Calculated properties

ωB97X-D3(BJ) run on vapor-phase conversion of IrF6 to Ir(CH3N(CH3)NH)F5 by protonolysis with (CH3)2NNH2 (byproduct HF) finished: r(H–F) for the bond formed in the second product = 0.93 Å, H-F Mayer BO (bond formed, product 2) = 0.97
ωB97X-D3(BJ) run on an intermediate of the gas-phase protolysis PtF6 + HCl → PtClF5 + HF, triplet, whose only reacting bonds are the old Pt-F and the new H-F finished: d(H–F) for the bond formed by the reaction = 0.99 Å, hydrogen-fluorine bond order from Mayer analysis for the bond that the reaction forms = 0.75
ωB97X-D3(BJ) run on the gas-phase protolysis PtF6 + H2O2 → Pt(OOH)F5 + HF finished: r(H–F) for the bond formed in the second product = 0.93 Å, H-F Mayer BO (bond formed, product 2) = 0.97
ωB97X-D3(BJ) run on TS of the protolysis RuO(OH)2F2(g) + H2O(g) → RuO(OH)3F(g) + HF(g), singlet-state reaction finished: forming H–F bond length = 1.22 Å, MBO(H···F) for the bond being formed = 0.41
ωB97X-D3(BJ) run on the transition state of the gas-phase silylation InF3 + SiHCl3 → In(SiCl3)F2 + HF, singlet path finished: forming H–F bond length = 1.10 Å, MBO(H···F) for the bond being formed = 0.53